First-principles data

Compound  Case  Functional  Remark  Result
isolated slab with 5 metal-atom layers built from bulk Fm-3m ZrO2 in the (111) orientation  each surface carrying 4 added H2O per 45 Å²  LDA on r2SCAN+rVV10 geometries  not checked against measurements; the film left that phase as it relaxed, and what it became depends on the search  surface excess energy per unit area relative to the parent crystal and gaseous H2O at 0 K, averaged over both sides -0.809 J/m2; formation energy relative to monoclinic P21/c bulk and gas-phase H2O at 0 K -130.8 meV per cation
free-standing (011) slab of polar orthorhombic (Pca21) HfO2 with 8 cation layers  polar axis along c, 3 HF adsorbed on each surface per 37 Å² cell  r2SCAN+rVV10  not checked against measurements; includes the effect of the field from its faces' net charge  surface excess energy per unit area relative to the parent crystal and gaseous HF at 0 K, averaged over both sides -0.651 J/m2; formation energy relative to monoclinic P21/c bulk and gas-phase HF at 0 K -143.9 meV per cation
a free-standing (111) film of 5 cation layers cut from polar orthorhombic (Pca21) Hf0.5Zr0.5O2  polar axis c, Hf and Zr in alternate planes, 1×2 cell, with 1 × (OH⁻ added on the positive face and H⁺ added on the negative face) per 91 Å² cell  PBEsol on r2SCAN+rVV10 geometries  not checked against measurements; includes the effect of the field from its faces' net charge  surface excess energy per unit area relative to the parent crystal and gaseous H2O at 0 K, averaged over both sides 1.130 J/m2; formation energy relative to monoclinic P21/c bulk and gas-phase H2O at 0 K 375.4 meV per cation; E(products) − E(reactants) per pair of charges put on the faces when the bare slab takes up H2O -2.493 eV